Computed values

Q: What does DFT-r2SCAN give for Ca on Al's site next to a vacancy of Al in wurtzite AlN (P63mc) (net spin 0 μB at charge 0 and 1 μB at charge -1) (remark: a lower electronic state was found; the spin is unsure; such energies were too low in their lab check)?
A: The vertical emission energy for radiative electron capture at charge state 0 is 2.41 eV, the optical ionization energy (vertical) for electron detrapping from charge -1 is 4.27 eV, the vertical PL energy, valence band hole captured by the defect at q = -1 is 0.63 eV and the E_opt (vertical), hole photoionization to the valence band from charge 0 is 2.49 eV.

Q: What does HISS give for a pair made of a missing Si atom and substitutional P on the Si site (v(Si)–P(Si)) in 4H-silicon carbide (hk configuration on Si sites, total magnetic moment 2 μ_B for q = -1 and 1 μ_B for q = -2) (remark: such values missed their lab check)?
A: The vertical emission energy for radiative electron capture at charge state -1 is 0.59 eV, the optical ionization energy (vertical) for electron detrapping from charge -2 is 1.45 eV, the vertical PL energy, valence band hole captured by the defect at q = -2 is 2.23 eV and the E_opt (vertical), hole photoionization to the valence band from charge -1 is 3.09 eV.

Task: estimate the DD-r2SCAN result for substitutional As on the Zn site (As(Zn)) in B4 zinc(II) oxide (M_tot = 1 μ_B at q = +2, M_tot = 0 μ_B at q = +1) (remark: one charge is never the lowest (negative U); such values missed their lab check).
Answer: vertical emission energy for radiative electron capture at charge state +2 0.28 eV, optical ionization energy (vertical) for electron detrapping from charge +1 3.18 eV, vertical PL energy, valence band hole captured by the defect at q = +1 0.17 eV and E_opt (vertical), hole photoionization to the valence band from charge +2 3.07 eV

Q: What does DFT-HSE06 give for the Al self-interstitial (Al(i)) in α-aluminium oxide (R-3c) (M_tot = 1 μ_B at q = +2, M_tot = 0 μ_B at q = +1) (remark: one charge is never the lowest (negative U); such energies were too low in their lab check)?
A: The vertical emission energy for radiative electron capture at charge state +2 is 0.24 eV, the optical ionization energy (vertical) for electron detrapping from charge +1 is 3.85 eV, the vertical PL energy, valence band hole captured by the defect at q = +1 is 4.26 eV and the E_opt (vertical), hole photoionization to the valence band from charge +2 is 7.88 eV.

Q: What does HISS give for a pair made of a missing O atom and a missing Hf atom (v(O)–v(Hf)) in monoclinic hafnium dioxide (P21/c) (3-fold Hf-coordinated O site, mean distance 2.08 Å, total magnetic moment 2 μB for q = +2 and 1 μB for q = +1) (remark: such values missed their lab check)?
A: The vertical emission energy for radiative electron capture at charge state +2 is 3.86 eV.

Task: estimate the DD-r2SCAN result for substitutional Se on the O site (Se(O)) in bixbyite indium sesquioxide (Ia-3) (M_tot = 0 μ_B at q = +2, M_tot = 1 μ_B at q = +1) (remark: one charge is never the lowest (negative U); the host also self-traps holes; such values missed their lab check).
Answer: vertical PL energy, valence band hole captured by the defect at q = +1 0.44 eV

Task: estimate the HISS result for a pair made of H in an interstitial position and Be on a lattice site (H(i)–Be(C)) in cubic diamond (carbon) (M_tot = 1 μ_B at q = 0, M_tot = 0 μ_B at q = -1) (remark: such values missed their lab check).
Answer: vertical emission energy for radiative electron capture at charge state 0 4.53 eV, optical ionization energy (vertical) for electron detrapping from charge -1 5.34 eV, vertical PL energy, valence band hole captured by the defect at q = -1 0.68 eV and E_opt (vertical), hole photoionization to the valence band from charge 0 1.49 eV

Q: What does DD-r2SCAN give for a pair made of S on a lattice site and S on a lattice site (S(Si)–S(Si)) in silicon-I (M_tot = 1 μ_B at q = +1, M_tot = 0 μ_B at q = 0) (remark: depends on the cell's size; such values missed their lab check)?
A: The vertical emission energy for radiative electron capture at charge state +1 is 0.16 eV, the optical ionization energy (vertical) for electron detrapping from charge 0 is 0.18 eV, the vertical PL energy, valence band hole captured by the defect at q = 0 is 0.96 eV and the E_opt (vertical), hole photoionization to the valence band from charge +1 is 0.99 eV.

Q: What does DFT-HSE06 give for substitutional Sb on the Zr site (Sb(Zr)) in monoclinic zirconium oxide (P21/c) (M_tot = 0 μ_B at q = +1, M_tot = 1 μ_B at q = 0) (remark: one charge is never the lowest (negative U); such energies were too low in their lab check)?
A: The vertical emission energy for radiative electron capture at charge state +1 is 0.33 eV and the optical ionization energy (vertical) for electron detrapping from charge 0 is 3.21 eV.

Task: estimate the DFT-r2SCAN result for substitutional Co on the La site (Co(La)) in A-lanthanum(III) oxide (N↑ − N↓ equivalent to 3 μB at q = -1 and 2 μB at q = -2, higher-lying local minimum at q = -1) (remark: it has rearranged away from the named sites; the host also self-traps holes; such energies were too low in their lab check).
Answer: vertical PL energy, valence band hole captured by the defect at q = -2 1.65 eV and E_opt (vertical), hole photoionization to the valence band from charge -1 3.65 eV

Q: What does DD-r2SCAN give for substitutional vanadium on the Al site in cubic aluminum arsenide (M_tot = 2 μ_B at q = 0, M_tot = 3 μ_B at q = -1) (remark: such values missed their lab check)?
A: The vertical emission energy for radiative electron capture at charge state 0 is 0.38 eV, the optical ionization energy (vertical) for electron detrapping from charge -1 is 0.80 eV, the vertical PL energy, valence band hole captured by the defect at q = -1 is 1.55 eV and the E_opt (vertical), hole photoionization to the valence band from charge 0 is 1.97 eV.

Task: estimate the DD-r2SCAN result for W on Hf's site next to interstitial H in HfZrO4 (Pc) (net spin 1 μB at charge +2 and 2 μB at charge +1, in a metastable form at charge +2) (remark: the pair isn't bound at some charges; the host also self-traps holes; such values missed their lab check).
Answer: vertical PL energy, valence band hole captured by the defect at q = +1 2.38 eV and E_opt (vertical), hole photoionization to the valence band from charge +2 4.20 eV

Task: estimate the DD-r2SCAN result for a pair made of a missing N atom and substitutional Mn on the Ga site (v(N)–Mn(Ga)) in wurtzite gallium(III) nitride (N↑ − N↓ equivalent to 4 μB at q = +1 and 5 μB at q = 0, higher-lying local minimum at q = +1) (remark: such values missed their lab check).
Answer: vertical emission energy for radiative electron capture at charge state +1 1.94 eV, optical ionization energy (vertical) for electron detrapping from charge 0 3.29 eV, vertical PL energy, valence band hole captured by the defect at q = 0 0.40 eV and E_opt (vertical), hole photoionization to the valence band from charge +1 1.76 eV

Q: What does HISS give for Mg on Sn's site in rutile SnO2 (P42/mnm) (net spin 2 μB at charge 0 and 1 μB at charge -1) (remark: such values missed their lab check)?
A: The vertical emission energy for radiative electron capture at charge state 0 is 0.95 eV, the optical ionization energy (vertical) for electron detrapping from charge -1 is 3.81 eV, the vertical PL energy, valence band hole captured by the defect at q = -1 is 0.24 eV and the E_opt (vertical), hole photoionization to the valence band from charge 0 is 3.10 eV.

Task: estimate the HISS result for a pair made of a missing O atom and substitutional Li on the Ga site (v(O)–Li(Ga)) in monoclinic gallia (mean bond lengths 2.00 Å to the 6 O neighbours of the Ga site and 1.87 Å to the 3 Ga neighbours of the O site, net magnetization 1 μB at charge -1 and 0 μB at charge -2, metastable configuration of charge -1) (remark: one charge is never the lowest (negative U); such values missed their lab check).
Answer: vertical emission energy for radiative electron capture at charge state -1 0.51 eV and optical ionization energy (vertical) for electron detrapping from charge -2 3.58 eV

Task: estimate the HISS result for a pair made of substitutional Ge on the Si site and substitutional Ge on the Si site (Ge(Si)–Ge(Si)) in beta-silicon nitride (N↑ − N↓ equivalent to 1 μB at q = -1 and 0 μB at q = -2, higher-lying local minimum at q = -1) (remark: it has rearranged away from the named sites; one charge is never the lowest (negative U); such values missed their lab check).
Answer: vertical emission energy for radiative electron capture at charge state -1 1.12 eV, optical ionization energy (vertical) for electron detrapping from charge -2 4.09 eV, vertical PL energy, valence band hole captured by the defect at q = -2 2.53 eV and E_opt (vertical), hole photoionization to the valence band from charge -1 5.51 eV

Q: What does DFT-HSE06 give for substitutional Ti on the Ga site (Ti(Ga)) in zinc-blende gallium antimonide (F-43m) (M_tot = 1 μ_B at q = 0, M_tot = 2 μ_B at q = -1) (remark: such energies were too low in their lab check)?
A: The vertical emission energy for radiative electron capture at charge state 0 is 0.22 eV, the optical ionization energy (vertical) for electron detrapping from charge -1 is 0.33 eV, the vertical PL energy, valence band hole captured by the defect at q = -1 is 0.43 eV and the E_opt (vertical), hole photoionization to the valence band from charge 0 is 0.55 eV.

Q: What does DFT-HSE06 give for substitutional Ir on the Ti site (Ir(Ti)) in rutile titania (M_tot = 2 μ_B at q = +3, M_tot = 3 μ_B at q = +2) (remark: the spin is unsure; depends on the cell's size; such energies were too low in their lab check)?
A: The vertical emission energy for radiative electron capture at charge state +3 is 2.38 eV.

Task: estimate the DFT-r2SCAN result for a Ga antisite on the As site (Ga(As)) in zinc-blende gallium(III) arsenide (M_tot = 3 μ_B at q = +1, M_tot = 2 μ_B at q = 0) (remark: the spin is unsure; one charge would lose its carrier to a band; such energies were too low in their lab check).
Answer: vertical emission energy for radiative electron capture at charge state +1 0.81 eV and E_opt (vertical), hole photoionization to the valence band from charge +1 0.15 eV

Q: What does DFT-HSE06 give for substitutional As on the Ga site (As(Ga)) in zinc-blende gallium(III) phosphide (F-43m) (M_tot = 1 μ_B at q = +1, M_tot = 0 μ_B at q = 0) (remark: such energies were too low in their lab check)?
A: The vertical emission energy for radiative electron capture at charge state +1 is 0.90 eV, the optical ionization energy (vertical) for electron detrapping from charge 0 is 1.26 eV, the vertical PL energy, valence band hole captured by the defect at q = 0 is 1.00 eV and the E_opt (vertical), hole photoionization to the valence band from charge +1 is 1.36 eV.

Q: What does DD-r2SCAN give for substitutional Zr on the Y site (Zr(Y)) in cubic yttrium(III) oxide (Y site in a shell of 6 O, mean radius 2.28 Å, charge states 0 and -1 with net moments of 1 μB and 0 μB respectively, the -1 state being metastable) (remark: a lower electronic state was found; the host also self-traps holes; such values missed their lab check)?
A: The vertical PL energy, valence band hole captured by the defect at q = -1 is 5.15 eV.

Task: estimate the DFT-r2SCAN result for substitutional Fe on the Hf site (Fe(Hf)) in zircon-type hafnium orthosilicate (M_tot = 6 μ_B at q = 0, M_tot = 5 μ_B at q = -1) (remark: the spin is unsure; such energies were too low in their lab check).
Answer: vertical emission energy for radiative electron capture at charge state 0 5.51 eV and E_opt (vertical), hole photoionization to the valence band from charge 0 0.48 eV

Task: estimate the HISS result for a N antisite on the B site (N(B)) in c-boron nitride (M_tot = 1 μ_B at q = +1, M_tot = 0 μ_B at q = 0) (remark: such values missed their lab check).
Answer: vertical emission energy for radiative electron capture at charge state +1 2.46 eV, optical ionization energy (vertical) for electron detrapping from charge 0 4.56 eV, vertical PL energy, valence band hole captured by the defect at q = 0 2.09 eV and E_opt (vertical), hole photoionization to the valence band from charge +1 4.19 eV